formula, space group, case, functional, remark, result
tetragonal CaMg₃₀FeO₃₂ (calcium magnesium iron oxide), P4/mmm, -, r²SCAN+U, without scattering by spins, "lattice thermal conductivity along the a axis at room temperature from the Boltzmann transport equation with r2SCAN+U 25.84 W/(m·K); lattice thermal conductivity along the b axis at room temperature (BTE, r2SCAN+U) 25.84 W/(m·K); phonon thermal conductivity in the c direction at room temperature from the BTE with r2SCAN+U force constants 27.56 W/(m·K); r2SCAN+U Boltzmann-transport lattice thermal conductivity κ_l along the highest-κ direction at room temperature 27.56 W/(m·K); orientation-averaged κ_ph at room temperature with all elements monoisotopic (Boltzmann transport, r2SCAN with a Hubbard U correction) 27.21 W/(m·K)"
triclinic Tb₃CuO₆ (terbium copper oxide), P1̄, -, r²SCAN+U, -, bulk modulus K 150 GPa
tetragonal Gd₂MoO₆ (gadolinium molybdenum oxide), I4₁/acd, -, derived from displacements and Berry phases for the dielectric response (r²SCAN+U), -, lowest polar phonon frequency 85 cm⁻¹
Ag2InGaO4, P-3m1, -, r²SCAN, -, enthalpy of formation -1.3 eV atom⁻¹
tetragonal MgZn₃Te₄ (magnesium zinc telluride), I4̄2m, -, r²SCAN+rVV10, -, shear modulus 21 GPa; E-modulus 55 GPa
rhombohedral CdInSbTe, R3m, -, HSE, -, total magnetic moment per atom 0.0 μB/atom
monoclinic Cu₂GeS₂Te₂Zn, C2, (100)-oriented surface, r²SCAN+rVV10, -, ionization energy 4.8 eV
β-O₄TeV, -, -, Boltzmann equation in r²SCAN+U+rVV10, -, "relative contribution of phonon coherences to the lattice thermal conductivity at room temperature (BTE, r2SCAN+U) 5.62 %; average phonon linewidth-to-frequency ratio at room temperature from the Boltzmann transport equation with r2SCAN+U 1.44 %"
tetragonal GeP₄SiZn₂, I4̄, -, r²SCAN, -, ρ_calc 3.80 g cm⁻³; energy relative to competing phases 0 meV/atom; cohesive energy 3.48 eV atom⁻¹
rhombohedral AsHgP, R3m, -, "a photodiode's simulation (drift-diffusion, with HSE06's gap and carriers and r²SCAN+rVV10's spectrum)", -, bandwidth-efficiency product (BEP) 0.00 GHz
Zn2ScSbO6, R3, (0001) surface, r²SCAN, may be polar, γ_surf 1.6 J m⁻²
trigonal BiO₆ScTe, P3̄1c, -, HSE, -, calculated smallest direct gap 3.45 eV